DFT results

At the GGA-PBEsol level, the band of the rock of NH2 bonded to Si (one mode per cell) at the reacting site before the step N-H* + SiH3(NiPr2) → N-SiH3* + HNiPr2 on (0001) face of beta-Si₃N₄ carrying 6.0 NH₂ sites and 6.0 NH sites per nm² (1.5 nm² surface cell) (remark: not checked against measurements; less sure, as it couples to atoms that were held) shows an I_IR per cell (E ⊥ surface) of 0.1 km/mol. At the GGA-PBEsol level, the band of the O-H stretch of weakly hydrogen-bonded OH bonded to Si (the higher in wavenumber of 2 such; one mode per cell) at the reacting site before the step O-HfCl3* + NH3 → O-HfCl2(NH2)* + HCl (earlier: HfCl4 binds at O-H and loses Cl as HCl) on Q³ α-cristobalite SiO₂(101) surface (4.9 SiOH nm⁻²) (1.6 nm² surface cell) (remark: not checked against measurements; rough, from few k-points) shows a total in-plane IR intensity per cell (both components added) of 450 km/mol. At the GGA-PBEsol level, the band of the antisymmetric Hf-Cl stretch of Cl bonded to Hf (one mode per cell) at the reacting site after the step O-H* + HfCl4 → O-HfCl3* + HCl on Si(100)-(2×1) surface made up of H–Si–Si–OH dimers with all OH groups on one side of the row (1.2 nm² surface cell) (remark: not checked against measurements; the product may have lower forms; less sure, as it couples to atoms that were held; rough, from few k-points) shows a total in-plane IR intensity per cell (both components added) of 15 km/mol. According to r2SCAN+rVV10, the band of the Ge-O stretch of OH bonded to Ge (2 modes per cell) at the reacting site before the step O-H* + HfCl4 → O-HfCl3* + HCl on Ge(100)-(2×1), with one OH and one H on each dimer, and every OH on the same side of the row (1.3 nm² cell) (remark: not checked against measurements; this method's intensities are noisy on Si and Ge, and weak ones by twofold or more) has an I_IR per cell (E ⊥ surface) of 55 km/mol. According to r2SCAN+rVV10, the band of the symmetric N-H stretch of weakly hydrogen-bonded NH2 bonded to Al (4 modes per cell) at the reacting site before the step N-H* + Hf(NMe2)4 → N-Hf(NMe2)3* + HNMe2 on AlN(10-10), with one NH2 on each top Al and one H on each top N (0.9 nm² cell) (remark: not checked against measurements) has an I_IR per cell (E ⊥ surface) of 0.8 km/mol. At the GGA-PBEsol level, the band of the torsion of CH3 bonded to N (mixed with the skeletal bend at Si bonded to two C, N and O; the higher in wavenumber of 2 such; one mode per cell) at the reacting site after the step O-H* + SiMe2(NMe2)2 → O-SiMe2(NMe2)* + HNMe2 on hydroxylated monoclinic HfO₂(-111) slab carrying 2.3 bridging and 2.3 terminal OH groups per square nanometer (1.3 nm² surface cell) (remark: not checked against measurements; the product may have lower forms) shows an I_IR per cell (E ⊥ surface) of 0.0 km/mol.